DFT-PBEsol run on SrGeH6 (Fm-3m, no. 225) finished: lowest optical phonon at the zone centre (negative if imaginary) = -220.1 cm⁻¹
HSE06+D3(BJ) run on TaSn2Pt2Se10 (P-3m1), +1.6% uniaxial strain along [1-100], other dimensions held finished: calculated band gap = 0.00 eV
vdW-DF-cx run on MgIn2 (I4/mmm, no. 139) finished: volume = 24.1 Å³/atom
DFT-r2SCAN run on Mn2AlAu (P4/mmm) finished: net magnetic moment = 1.72 μB/atom
vdW-DF-cx run on NpIr2Si2 (P4/nmm, no. 129), under uniaxial strain of +2.25% in the [001] direction (remark: not the ground state) finished: density of states within about 0.2 eV of the Fermi level = 1.755 states/eV per atom, spin polarisation near the Fermi level = 71.87 %, largest spin moment on one atom = 3.382 μB
MS-B86bl run on CrOs3 (Pmmn, no. 59) finished: density of states within about 0.2 eV of the Fermi level = 0.758 states/eV per atom
r²SCAN+D3(BJ) run on Ga2SSe2 (P-3m1, no. 164) (remark: doubtful) finished: lattice constant c = 9.169 Å
DFT-r2SCAN run on CoPtPd2 (I-4m2, no. 119) finished: spin polarisation near the Fermi level = -55.96 %, largest spin moment on one atom = 2.263 μB